Calculated properties

sulvanite-type copper niobium sulfide [No. 215]
functional: r²SCAN
electronic dielectric permittivity ε_el (r2SCAN meta-GGA): 5.80

ThCr2Si2-type BaCu2S2
functional: r²SCAN
electronic dielectric permittivity ε_el (r2SCAN meta-GGA): 8.45

rhombohedral KYS2 [No. 166]
functional: r²SCAN
electronic dielectric permittivity ε_el (r2SCAN meta-GGA): 4.42

rhombohedral NaBe4P3 [No. 166]
functional: r²SCAN
electronic dielectric permittivity ε_el (r2SCAN meta-GGA): 7.60

orthorhombic Ba2CdSe3 [No. 62]
functional: r²SCAN
electronic dielectric permittivity ε_el (r2SCAN meta-GGA): 5.62

tetragonal K2MgF4 [No. 139]
functional: r²SCAN
electronic dielectric permittivity ε_el (r2SCAN meta-GGA): 1.96

tetragonal potassium tetrafluoroaurate(III) (KAuF4) [No. 140]
functional: r²SCAN
electronic dielectric permittivity ε_el (r2SCAN meta-GGA): 2.28

Ba2PbWO6 [R-3]
functional: r²SCAN
electronic dielectric permittivity ε_el (r2SCAN meta-GGA): 5.30

rhombohedral scandium carbodiimide (Sc2(CN2)3) [No. 155]
functional: r²SCAN
electronic dielectric permittivity ε_el (r2SCAN meta-GGA): 4.36

tetragonal K2PdH4 [No. 139]
functional: r²SCAN
electronic dielectric permittivity ε_el (r2SCAN meta-GGA): 2.78

rhombohedral AgSnCl3 [No. 161]
functional: r²SCAN
electronic dielectric permittivity ε_el (r2SCAN meta-GGA): 4.13

monoclinic BaCeAg2O4 [No. 12]
functional: r²SCAN
electronic dielectric permittivity ε_el (r2SCAN meta-GGA): 4.67

rhombohedral Ba2PBr [No. 166]
functional: r²SCAN
electronic dielectric permittivity ε_el (r2SCAN meta-GGA): 5.14

RaPb2F6 [Immm]
functional: r²SCAN
electronic dielectric permittivity ε_el (r2SCAN meta-GGA): 2.87

tetragonal CdGaAlTe4 [No. 82]
functional: r²SCAN
electronic dielectric permittivity ε_el (r2SCAN meta-GGA): 8.00

orthorhombic cadmium hydroxide fluoride (Cd(OH)F) [No. 31]
functional: r²SCAN
electronic dielectric permittivity ε_el (r2SCAN meta-GGA): 2.91

CoTaO4 [P2/c]
functional: r²SCAN
electronic dielectric permittivity ε_el (r2SCAN meta-GGA): 7.25

defect chalcopyrite zinc indium telluride
functional: r²SCAN
electronic dielectric permittivity ε_el (r2SCAN meta-GGA): 8.74

tetragonal CsInF4 [No. 123]
functional: r²SCAN
electronic dielectric permittivity ε_el (r2SCAN meta-GGA): 2.17

Na2SnSe3 [Cmc21]
functional: r²SCAN
electronic dielectric permittivity ε_el (r2SCAN meta-GGA): 4.45

orthorhombic barium imide (BaNH) [No. 62]
functional: r²SCAN
electronic dielectric permittivity ε_el (r2SCAN meta-GGA): 4.58

Cs2Al2As2O7 [Imm2]
functional: r²SCAN
electronic dielectric permittivity ε_el (r2SCAN meta-GGA): 2.79

PbO [C2/c]
functional: r²SCAN
electronic dielectric permittivity ε_el (r2SCAN meta-GGA): 6.43

monoclinic NaCaIBr2 [No. 12]
functional: r²SCAN
electronic dielectric permittivity ε_el (r2SCAN meta-GGA): 2.97

SnGeS3 [Cc]
functional: r²SCAN
electronic dielectric permittivity ε_el (r2SCAN meta-GGA): 6.05

monoclinic Pb2ZnO2I2 [No. 12]
functional: r²SCAN
electronic dielectric permittivity ε_el (r2SCAN meta-GGA): 6.17

tetragonal Ag2BeGeTe4 [No. 82]
functional: r²SCAN
electronic dielectric permittivity ε_el (r2SCAN meta-GGA): 11.31

monoclinic lithium calcium orthosilicate (Li2CaSiO4) [No. 8]
functional: r²SCAN
electronic dielectric permittivity ε_el (r2SCAN meta-GGA): 2.84

orthorhombic BaGa2Se4 [No. 66]
functional: r²SCAN
electronic dielectric permittivity ε_el (r2SCAN meta-GGA): 5.50

orthorhombic PbBeO2 [No. 20]
functional: r²SCAN
electronic dielectric permittivity ε_el (r2SCAN meta-GGA): 5.04

Cd3TeO6 [R-3]
functional: r²SCAN
electronic dielectric permittivity ε_el (r2SCAN meta-GGA): 4.14

elpasolite caesium sodium bismuth chloride
functional: r²SCAN
electronic dielectric permittivity ε_el (r2SCAN meta-GGA): 2.97